Computed values

Crystal, Space group, Theory, Theoretical minimum direct energy gap less the fundamental gap with the dielectric-dependent range-separated hybrid DD-RSH-CAM [eV]
Al2Si2O7, C2/c, DD-RSH-CAM, 0.00
chalcopyrite MgSnSb2, -, DD-RSH-CAM with spin-orbit coupling, 0.00
Mg2Ge2As3P, C2, DD-RSH-CAM with spin-orbit coupling, 0.00
Hg2SnSe4, I-4, DD-RSH-CAM with spin-orbit coupling, 0.00
Sr2Al2SiO7, P2_1, DD-RSH-CAM with spin-orbit coupling, 0.20
orthorhombic potassium thioantimonate, -, DD-RSH-CAM with spin-orbit coupling, 0.00
CuBSeS, Cc, DD-RSH-CAM with spin-orbit coupling, 0.00
α-gallium germanium telluride, -, DD-RSH-CAM with spin-orbit coupling, 0.07
ordered ZnTe0.5S0.5, Cm, DD-RSH-CAM with spin-orbit coupling, 0.00
InAl2F9, P-3c1, DD-RSH-CAM with spin-orbit coupling, 0.00
ZnCN2 (zinc cyanamide), I-4m2, DD-RSH-CAM with spin-orbit coupling, 0.64
In7GeIrO8, F-43m, DD-RSH-CAM with spin-orbit coupling, 0.07